First-principles data

α-quartz SiO2(0001) with 9.7 geminal silanols per nm², etch step (*O)2SiF2 + CHF3(g) → (*O)SiF3 + *OCHF2 (CHF3 breaking the Si-O back bond), 1.44 nm² cell by rev-vdW-DF2//r2SCAN+rVV10 (remark: r2SCAN+rVV10 missed its lab check on barriers) => E(TS) − E(adsorbed reactants) 2.84 eV, saddle-point energy relative to the separated-reactant asymptote 2.55 eV, backward barrier 0.93 eV
Al3Hf2 [Fdd2], r²SCAN meta-GGA geometry, axes labelled b, a, c from longest to shortest by PBEsol + Boltzmann transport with a constant mean free path (remark: not checked against measurements) => [ρ(B) − ρ(0)]/ρ(0) (orbital, B ⊥ J, mean of three axes, Bλ = 100 T nm) 1.7 %, [ρ(B) − ρ(0)]/ρ(0) (orbital, B ⊥ J, mean of three axes, Bλ = 1000 T nm) 44 %, orbital magnetoresistance with field parallel to current (average of three axes, B times mean free path = 100 T nm) 0.59 %, orbital magnetoresistance with field parallel to current (average of three axes, B times mean free path = 1000 T nm) 16 %
amorphous SiO2 on rutile SnO2(101), model's 46 Sn atoms bonded to six O in the rutile SnO2 in a stack by PBEsol on HSE06 geometries (remark: atoms' shifts narrowly missed their lab check; one small model of the interface) => mean initial-state Sn 3d binding-energy shift (relative to the mean line inside the rutile SnO2) 0.02 eV, lowest initial-state Sn 3d binding-energy shift (relative to the mean line inside the rutile SnO2) -0.63 eV, highest initial-state Sn 3d binding-energy shift (relative to the mean line inside the rutile SnO2) 0.57 eV
gas-phase dissociative electron attachment e⁻ + SnCl2(OtBu) → SnCl2 + OtBu⁻ by r2SCAN-D4//ωB97X-D3(BJ) (remark: not checked against measurements) => thermochemical threshold at 0 K -0.26 eV
clean TiN(100) vs. a-SiO2 with 4.1 OH/nm², initial uptake of MoCl5 after the inhibitor trimethoxy(propyl)silane (100 Pa; a layer with a one-molecule gap in each cell wherever it stays), precursor partial pressure 10 Pa by transition-state theory on r2SCAN+rVV10 (no better than guessing on published processes) (remark: this method missed its lab check on sticking probabilities; first steps on ideal surfaces, not a film's selectivity; one patch of a glass that a learned potential made; the slab has a lower form; this approach missed its lab check on selectivity; uptake on SiO2 may be too low; uptake on TiN(100) may be too high) => lg of the uptake rate on TiN(100) relative to that on SiO2, at 250 °C 1.0, lg of the uptake rate on TiN(100) relative to that on SiO2, at 400 °C 1.8, lg of the uptake rate on TiN(100) relative to that on SiO2, at 550 °C 2.2
a-In-Ga-O (cation ratio In:Ga = 1:1), O atom (bonded to 3 In and 1 Ga; 2.64 Å from the defect) at interstitial H (charge -1; as a hydroxyl; nearest metals Ga at 2.3 Å, In at 2.5 Å, In at 2.7 Å, In at 2.7 Å and In at 2.9 Å) by HSE06 on r2SCAN geometries (remark: such values missed their lab check; a learned potential made the glass; metals trap two of the electrons, and in HSE06 such forms are almost never as stable as charge +1) => ¹⁷O C_Q -2.77 MHz
amorphous Si3N4 with 4.3 NH2 and 4.3 NH per nm², etch step (*N)3Si(NH2) + HF(g) → (*N)3SiF + NH3(g) (HF replacing NH2), at the Si that starts bonded to N at 1.73, N at 1.73, N at 1.79 and N at 1.79 Å, whose 1.73 Å bond breaks, 1.16 nm² cell by RPBE//r2SCAN+rVV10 (remark: not checked against measurements; one patch of a glass that a learned potential made; one site of one small amorphous model; the surface is metastable, as it has a lower form) => reactant adsorption energy (negative if bound) -0.64 eV
clean monoclinic HfO2(-111) slab, Hf atom (in Cl2Hf; bonded to 2 Cl, and to 3 O of the surface) of the adsorbed product of the step HfCl3* → HfCl2* + Cl* (earlier: HfCl4 dissociates at its bond to Cl), 0.76 nm⁻² coverage by r2SCAN ΔSCF on r2SCAN+rVV10 geometries (remark: its lab check passed, but had no case like this; the product may have lower forms; less sure for a transition metal in a compound) => hafnium 4f7/2 core-electron binding energy shift (ΔCEBE) from the same level in the substrate 0.12 eV, initial-state contribution to the substrate-referenced hafnium 4f7/2 binding-energy shift -0.07 eV, final-state component of the Hf 4f7/2 CLS (referenced to the substrate line) 0.19 eV
one W atom on unsupported 1T-PtSe2 monolayer with one missing Pt atom, where the adatom comes to rest after approaching the upper face by r2SCAN+rVV10 (remark: this method missed its lab check; the atom pulls one of the sheet's from its place) => z coordinate relative to the sheet's mid-plane 0.14 angstrom
the gas-phase reaction SiH2(NH3) → SiH2 + NH3 by CCSD(T)//PBE0-D3(BJ) (remark: not checked against measurements) => bond dissociation energy at 298 K (as an enthalpy) 104.9 kJ mol⁻¹
attack of HCl(aq) that breaks the Si–N bond of Si(NH2)3-NHSiH3 (a cluster representing silicon nitride), 3 additional explicit water molecules, 1 M preassociated etchant, associative pathway by LC-ωPBE-D3(BJ)/SMD//B3LYP-D4 (remark: this method missed its lab check; the change with temperature is unreliable; probably overstates the barrier, as another protonated group would leave first; ωB97M-V's Si-N barriers are far below those from measured etch rates) => log₁₀(k_TST/s⁻¹) per bond (80 °C, [preassociated etchant] = 1 M) -7.9
pair of neutral Au and Bi atoms in vacuum, lowest electronic state found, relative to the separated-atom limit by scalar-relativistic LDA (remark: not checked against measurements) => pair potential V(r) at r = 1 Å 405.4 eV, pair potential V(r) at r = 1.1 Å 259.3 eV
first transition state in the aqueous cleavage of the Ti-N bond of Ti(OH)3-NHTi(OH)3 (a cluster model of the oxidised surface of a nitride of Ti) by HO2⁻ (keeping its O-O bond), 3 further explicit waters, etchant at 1 mol/L, a path on which the metal first binds the new group; at this point: Ti-O forms by ωB97M-V/SMD//B3LYP-D4 => Wiberg bond index of the Ti–N bond to the leaving group 0.53, IAO charge on the central Ti atom 1.40 e, charge of the departing N atom in the intrinsic atomic orbital basis -0.96 e, Ti-O Wiberg bond order (forming bond) 0.04
pristine p(2×2)-reconstructed Ge(100) with buckled dimers, B atom (in BCl2; bonded to 2 Cl, and to Ge of the surface) of reacted BCl3 (split into BCl2 (on Ge) and Cl (on Ge)), 0.78 nm⁻² coverage by r2SCAN ΔSCF on r2SCAN+rVV10 geometries (remark: not checked against measurements; other products may be lower; less sure, as electrons probably drifted into a level that the hole pulls down) => B 1s XPS peak shift in binding energy, referenced to B with 3 bonded Cl neighbours in BCl3 vapour -4.07 eV, core-hole screening part of the B 1s CLS relative to B coordinated to 3 Cl in an isolated BCl3 molecule -3.03 eV
dissociation of Mo((CH3)3CNH2)(NH)* into Mo(NH)* and (CH3)3CNH2* on Mo/N-terminated β-Mo2N(001) by r2SCAN+rVV10//rev-vdW-DF2 (remark: this method puts whole depositions too far uphill; the program warned about an electronic state) => reaction energy at infinite separation of the adsorbed species 0.25 eV
gaseous In(OH2), name: aquaindium by ωB97M-V without VV10//ωB97X-D3(BJ) => permanent dipole moment 3.40 D